At the PBEsol on HSE06 bands+SOC level, Sc2InN3 in I4/mmm (uniaxial [001] strain of -1.2%) shows a direction-averaged μe at 300 K of 307.0 cm2/V·s, a μn (∥ stress, 300 K) of 0.474 cm2/V·s, a μn (⊥ stress, avg., 300 K) of 460.2 cm2/V·s and a μh along the stress axis at 300 K of 6.088 cm2/V·s.